Computed values

* Ba$_2$Pd$_5$Ge$_4$ (Fmmm): DFT-r2SCAN resistivity–mean free path product along the worst axis 22.8 ×10⁻¹⁶ Ω m²
* TiNi3Al2 (P4/mmm): DFT-r2SCAN resistivity–mean free path product along the worst axis 14.9 ×10⁻¹⁶ Ω m²
* NaVSe2 (R-3m): DFT-r2SCAN resistivity–mean free path product along the worst axis 459 ×10⁻¹⁶ Ω m², transport spin polarization P$_t$ 100 %
* Y3IrAl3GeSi (P-6): DFT-r2SCAN resistivity–mean free path product along the worst axis 40.9 ×10⁻¹⁶ Ω m²
* Sc$_2$MgAu$_2$ (P4/mbm): DFT-r2SCAN resistivity–mean free path product along the worst axis 15.9 ×10⁻¹⁶ Ω m²
* Y$_2$PdTe (R$\bar{3}$m): r2SCAN+rVV10 resistivity–mean free path product along the worst axis 25.7 ×10⁻¹⁶ Ω m²
* Sc$_8$Ag (I4/mmm): DFT-r2SCAN resistivity–mean free path product along the worst axis 47.6 ×10⁻¹⁶ Ω m², transport spin polarization P$_t$ 19 %
* Hf$_2$ZnAl$_3$ (P6$_3$/mmc): DFT-r2SCAN resistivity–mean free path product along the worst axis 24.1 ×10⁻¹⁶ Ω m²
* VMnP (Pnma): DFT-r2SCAN resistivity–mean free path product along the worst axis 18.3 ×10⁻¹⁶ Ω m²
* HfV$_6$Ge$_6$ (P6/mmm): DFT-r2SCAN resistivity–mean free path product along the worst axis 31.5 ×10⁻¹⁶ Ω m²
* Zr4C3Sb (P63/mmc): DFT-r2SCAN resistivity–mean free path product along the worst axis 39.1 ×10⁻¹⁶ Ω m²
* Mg$_4$Al$_3$ (P6/mmm): DFT-r2SCAN resistivity–mean free path product along the worst axis 9.94 ×10⁻¹⁶ Ω m²